Crystal; Case; Method; Interatomic Si-F distance in the activated complex (bond made by the reaction) [Å]; Interatomic N-C distance in the activated complex (bond made by the reaction) [Å]; r(F-C) at the TS, bond broken [Å]; Lower bound on the magnitude of the transition-state imaginary frequency [cm⁻¹]
OH-terminated α-cristobalite SiO₂(101) (4.9 single silanols/nm²); "etch step (*NH)(*O)2SiF + CH3F(g) → (*O)2SiF2···*NH(CH3) (CH3F adding across the Si-N back bond; NH in place of one of the site's O neighbours), 1.63 nm^2 surface supercell"; r²SCAN+rVV10; 1.78; 2.34; 2.02; 486